We ran HISS on V_S with NH added near the interface between amorphous HfO2 and monolayer WS2 (1.5 Å from interface 1, on the WS2 monolayer side) (remark: one site in one model; shallow levels aren't counted; the passivant doesn't stay bonded at the defect; includes a wider rearrangement of the stack) and found that its equilibrium charge state at EF = E_VBM of monolayer WS2 is 1 e and its stable defect charge at EC − EF = 0 in 1L WS2 is 0.00 e. When the reaction Ru(C2H5)Cp(CO)2* + O* → Ru(cyclo[CCHCHCHCH])(C2H5)(CO)2* + OH* on Ru(0001) precovered with 7.5 O per nm² (supercell area of 1.59 nm²) is calculated with RPBE//rev-vdW-DF2 (remark: an adsorbed state may be short-lived), the ΔE‡ from the separately adsorbed reactants is 1.09 eV. We ran harmonic transition-state theory on rev-vdW-DF2 on the reaction Al(CH3)2Cl* → Al(CH3)Cl* + CH3* on Al/Ni-terminated NiAl(110) precovered with 3.0 Me-amd per nm² (1.64 nm² cell, Me-amd: N,N'-dimethylacetamidinate) (remark: this method missed its lab check on clean surfaces' barriers; may be too fast, as any rise to the separated fragments isn't counted) and found that its log10 of the rate constant of the forward reaction in s⁻¹ at 200 °C is 2.5, its log10 of the rate constant of the forward reaction in s⁻¹ at 300 °C is 3.9 and its log10 of the rate constant of the forward reaction in s⁻¹ at 400 °C is 4.8. We ran DLPNO-CCSD(T)/CBS//B3LYP-D4 plus ωB97M-V/SMD solvation on the aqueous reaction HF + ZrF3(NH2) → NH3 + ZrF4 (undissociated molecules at 1 mol/L in pure water, no explicit solvent) (remark: checked against only a few measurements; the continuum hydrates HF too weakly) and found that its reaction free energy at 25 °C is -113.5 kJ mol⁻¹. We ran r2SCAN molecular dynamics on the recoil ejection of SiCl from the surface of β-Si3N4(0001) with 6.0 Cl per nm² and 6.0 NH per nm² (center-of-mass impulse on SiCl along the outward normal, with its Si atom 1.80 Å below the highest atom and 3 Si-N bonds to the substrate, cell area 1.50 nm², T = 0 K) (remark: not checked against measurements; a weaker kick already tears the group apart; the threshold for a recoil of one of its atoms alone could be quite different) and found that its threshold recoil energy (at which the Si leaves as Si) is 32.3 eV. We ran r2SCAN with half a core hole on the mean spectrum of 8 random O atoms in amorphous In-Ga-Zn-O (In:Ga:Zn = 2:3:1) (quenched, defect-free, sample ID 4, 1 eV broadening applied, energy calibrant: measured ZnO peak) (remark: not checked against measurements; a learned potential made the glass) and found that its σ_abs at the only O K-edge peak is 1.02 Mb. When In on Hf's site next to Ti on Hf's site in monoclinic HfO2 (P21/c) (in its lowest form at each charge) is calculated with DFT (r2SCAN) (remark: not checked against measurements), the P_min (q = -1, EF at VBM), lowest principal value of the elastic dipole tensor Pij (P > 0 for expansion) is -5.7 eV, the middle principal elastic dipole moment at charge -1, Fermi level at VBM (sign convention: positive expands the crystal) is -0.7 eV and the highest elastic dipole principal value for the defect with charge -1, Fermi level at the top of the valence band (expansion positive) is 1.6 eV. When a Si atom (bonded to 3 O at 1.59 to 1.63 Å and 1 Si at 2.39 Å; 1.1 Å from the defect's centre; 4.2 Å into the amorphous SiO2 from the interface) at an O vacancy (charge 0; 3.1 Å into the amorphous SiO2 from the interface) in a stack of heterostructure of SiO2 on 4H-SiC with (11-20) substrate orientation is calculated with r2SCAN ΔSCF on HSE06 geometries (remark: atoms' shifts narrowly missed their lab check; one small model of the interface; the frozen core made Si's shifts 12% too large in test molecules; includes this model's interface dipole), the ΔEB(Si 2p) relative to the mean EB inside the 4H-SiC without the defect is 1.75 eV. We ran DFT (r2SCAN) on an excess sulfur atom in a-W2N (averaged over cells) (remark: not checked against measurements; the glass itself settled at a saddle, which makes this unsure; a cell of the glass isn't fully settled; the settled glass's own saddles weren't calculated, which makes the barrier unsure; an unconverged hop may be higher; leaves out a cell with no converged saddle; a learned potential made the glass) and found that its zero-point correction to the activation energy of permeation (from triplet S2 gas) is 0.03 eV. We ran HISS on H_i defect in amorphous Sn-Zn oxide, cation ratio Sn:Zn = 1:2 (mean over sites, EF = Ec, versus ½H2) (remark: a learned potential made the glass; not checked against measurements) and found that its formation energy at charge +1 is -0.42 eV. When a substitutional N impurity at the O site (N_O) in hafnon (HfSiO4) (spin-polarized, total moment 1 μB at charge state +2 and 0 μB at charge state +1, not the lowest-energy structure but a metastable one at charge state +1) is calculated with HISS (remark: one charge is never the lowest (negative U); the same atoms are lower as another defect; such values missed their lab check), the E(q = +2, Req of q = +1) − E(q = +2, Req of q = +2) is 1.37 eV, the Huang-Rhys parameter for charge state +2, from the relaxed geometry of charge state +1 is 29, the 1D effective phonon energy ħΩ, charge +2, +2/+1 CCD is 42 meV, the E(q = +1, Req of q = +2) − E(q = +1, Req of q = +1) is 1.42 eV, the Huang-Rhys parameter for charge state +1, from the relaxed geometry of charge state +2 is 29 and the 1D effective phonon energy ħΩ, charge +1, +2/+1 CCD is 43 meV. When HI on Si-terminated tetragonal MoSi2(112) with 6.5 preadsorbed I atoms per nm² (supercell area of 1.24 nm²) is calculated with rev-vdW-DF2 (remark: the surface itself rearranges; the layer has a lower arrangement that the search missed), the Bader charge on the adsorbate (net) is -0.03 e, the adsorbate-induced work function change is 0.14 eV and the highest unscaled harmonic adsorbate frequency ω_max is 2031 cm^-1. When gaseous GaF3(C2H4) (name: (ethylene)trifluorogallium) is calculated with binary-encounter-Bethe (BEB) theory on G0W0 levels//ωB97X-D3(BJ) (remark: not checked against measurements), the electron ionization (EI) cross-section peak energy is 102 eV. We ran LAK on r2SCAN geometries on an O atom (bonded to 3 In and 1 Ga at 1.98 to 2.22 Å) in a-InGaO (In:Ga = 3:1) (pristine structure from quench run 8) (remark: such values missed their lab check; a learned potential made the glass) and found that its NQCC C_Q for ¹⁷O is 2.80 MHz. When the gas-phase abstraction Rh(MeCp)(chd) + F → Rh(cyclo[CH2CHCHCHCHCH])(MeCp) + HF (chd: 1,3-cyclohexadiene) is calculated with PBE0-D3(BJ)//ωB97X-D3(BJ) (remark: the same calculation in ωB97M-V missed its lab check on activation energies), the activation enthalpy ΔH‡ at 298 K for the doublet pathway from isolated reactants is -161.3 kJ mol⁻¹. When an ordered monolayer of the amine C8H19N (R-NH2 → RNH2*, R = octyl) on bare Pd(111) (3.81 molecules per nm², 1 per cell) is calculated with BEEF-vdW on rev-vdW-DF2 geometries (remark: this kind of calculation missed its lab check; r2SCAN+rVV10's magnetism here may be an artefact; such changes were mostly too negative), the work function shift relative to the uncoated surface is -2.64 eV. When the reaction Sn(C2H5)* + F* + C2H6(g) → Sn(C2H5)2* + HF(g) at a top Sn atom (originally bonded to 6 F) on SnF4(001) (1.65 nm² cell) is calculated with RPBE//r2SCAN+rVV10 (remark: not checked against measurements; a state may be metastable), the energy change on ligand uptake is 2.32 eV. We ran HSE06 on r2SCAN+rVV10 geometries on rock salt Zn0.67Mg0.33O with Ca on 16.7% of the cation sites (stress-free, one quasi-random Zn24Mg16Ca8O48 cell) (remark: this method missed its lab check) and found that its calculated E_gap (counting any defect levels) is 3.9 eV. We ran HSE06 on r2SCAN geometries on a Ga atom (with a share of the trapped electrons; neighbours O at 1.88, 1.92 and 1.93 Å; nearest metal Ga at 2.53 Å; 2.83 Å from the defect) at interstitial H (charge -1; as a hydroxyl; nearest metals Ga at 2.5 Å, Ga at 2.6 Å, In at 2.6 Å, Ga at 2.8 Å and In at 2.8 Å) in a-InGaO (In:Ga = 1:2) (remark: such values missed their lab check; a learned potential made the glass; metals trap two of the electrons, and in HSE06 such forms are almost never as stable as charge +1; includes a lasting rearrangement of the glass) and found that its ⁷¹Ga QCC (C_Q) is -15.6 MHz and its EFG asymmetry parameter η is 0.69. When vacancy-mediated migration of Cu in intermetallic ScAl (#221) (Al-site substitutional–vacancy pair, vacancy also on the Al site) is calculated with DFT (r2SCAN) (remark: this method missed its lab check; the whole cell distorts, so it may depend on the cell's size), the Q at fixed vacancy concentration is 2.70 eV. When the niobium silicide NbSi2 (#180) is calculated with DFT (r2SCAN), the cell length a is 4.794 angstrom and the c is 6.579 angstrom. When it is measured, a = 4.785, c = 6.576 Å (CrSi2 type (C40), X-ray diffraction). We ran PBE0-D3(BJ)/SMD//B3LYP-D4 on aqueous-phase scission of the aluminum–oxygen bond in AlCl2(H2O)-OAl(OH)2(H2O) (a molecular model for Al2O3) by HCl (with 3 extra waters treated explicitly, 1 mol L⁻¹ preassembled etchant, metal first coordinates the incoming group) (remark: this method missed its lab check; the change with temperature is unreliable; the metal has fewer neighbors than in many solids, so may react far more easily than its film; the metal may hold too few waters; ωB97M-V's barriers on metals are below measured ones; forms with a further bridge, which can be much lower, were left out) and found that its log10 of the per-bond transition state theory rate in s⁻¹ at 80 °C with 1 M preformed etchant complex is 2.8. We ran DFT (PBEsol) on atomic B on a single SnS2 sheet (1T polytype, isolated adatom) (remark: not checked against measurements) and found that its adsorption energy relative to the free atom (negative = bound) is -6.022 eV. We ran r2SCAN with HSE06 band edges on a substitutional Pd impurity at the Ti site (Pd_Ti) in tetragonal perovskite PbTiO3 and found that its 0–0 transition energy for electron capture starting from charge state -1 is 1.70 eV, its dFC (electron capture, initial charge state -1) is 1.09 eV, its ⟨ħω⟩ (e⁻ capture, initial q = -1) is 50 meV, its Huang–Rhys factor (lower bound) for electron capture in the -1 charge state is 21.8 and its classical electron capture barrier for charge state -1 is 0.09 eV. When the Ca–Be complex (Ca_Ga–Be_Ga) in monoclinic Ga2O3 (charge 0, on the Ga site with 4 O at 1.84 to 1.87 Å and the Ga site with 6 O at 1.94 to 2.08 Å, atom: Ca with 6 O at 2.15 to 2.43 Å, part of the defect) is calculated with PBEsol ΔSCF on r2SCAN geometries (remark: such values missed their lab check, which had only other elements), the Ca 2p binding energy minus that of calcium substituting for gallium in charge state -1 is 1.00 eV. We ran RPBE//rev-vdW-DF2 on CH3 adsorbed on Rh(211) precovered with 1.7 acac per nm² (1.78 nm² cell, acac: acetylacetonate) (remark: the same calculation in rev-vdW-DF2 missed its lab check on clean surfaces) and found that its adsorption energy E_ads (negative = bound) is -1.83 eV. We ran ωB97M-V//r2SCAN+rVV10 on the reaction Mn* + 2 Cl* + NH3(g) → Mn vacancy + MnCl(NH2)(g) + HCl(g) at a top Mn atom (originally bonded to 5 Cl) on MnCl2 (10-14) surface (1.58 nm² supercell) (remark: r2SCAN+rVV10 missed its lab check on which materials etch) and found that its overall reaction energy per removed atom is 4.43 eV. When La-doped Pbcn HfO2 (12.5 cat.% La) with compensating O vacancies on 3.12% of O sites (polar-phase (001) in-plane lattice, ε∥ = -2%, this phase in its lowest-energy epitaxial orientation, single quasirandom Hf28La4O62 supercell) is calculated with r2SCAN+rVV10 (remark: not checked against measurements), the shortest pseudocubic lattice parameter is 4.992 angstrom, the length of the middle pseudocubic axis is 5.163 angstrom and the longest pseudocubic lattice constant is 5.545 angstrom. When migration of the Br interstitial in rhombohedral LaAlO3 (path: the lowest for long-range travel, charge +1) is calculated with DFT (r2SCAN) (remark: rough, as the host's stress is far from linear; a rival form or path lies close; an unconfirmed saddle; depends on the cell's size; not checked against measurements), the lowest eigenvalue of the saddle-point elastic dipole tensor relative to the orientation-averaged ground state (positive for lattice expansion) is -10.6 eV, the intermediate principal value of the saddle-point elastic dipole tensor relative to the orientation-averaged ground state (positive = expansive) is -5.0 eV and the ΔP_max, largest principal elastic dipole of the transition state after subtracting the orientation-averaged ground-state dipole (positive for dilatation of the crystal) is 15.6 eV. When the bimolecular gas-phase abstraction step CF3 + SiCl(CH3)3 → CHF3 + SiCl(CH2)(CH3)2 is calculated with ωB97X-D3(BJ), the entropy of reaction at 298 K and 1 bar is 12.9 J/(mol K) and the ZPE contribution to the enthalpy of reaction is -1.2 kJ mol⁻¹. We ran DFT (r2SCAN) on an In atom (neighbours O at 2.09, 2.10, 2.12, 2.17 and 2.25 Å; nearest metal Ga at 3.03 Å; 2.55 Å from the defect) at an O vacancy (charge +2; the missing O was bonded to 3 In; nearest metals In at 2.3 Å, In at 2.6 Å, Ga at 2.9 Å, In at 3.3 Å and Ga at 3.4 Å) in a-InGaO (In:Ga = 2:1) (remark: such values missed their lab check, which had only other elements; a learned potential made the glass) and found that its ¹¹⁵In C_Q is 216 MHz and its EFG asymmetry parameter η is 0.56. We ran LAK on r2SCAN geometries on an H atom (neighbours Zn at 1.62 Å (which has 3 O), Ga at 1.68 Å (4 O); nearest O at 2.56 and 2.56 Å) at an O vacancy holding one H (charge +1; as H on metal; the missing O was bonded to 2 Ga and 1 Zn; nearest metals Zn at 1.6 Å, Ga at 1.7 Å, Ga at 3.1 Å, Ga at 3.1 Å and Ga at 3.3 Å) in amorphous In-Ga-Zn-O (In:Ga:Zn = 1:4:1) (remark: such values missed their lab check, which had only other elements; a learned potential made the glass) and found that its nuclear quadrupole coupling constant C_Q of ²H is 0.114 MHz and its EFG asymmetry parameter η is 0.02.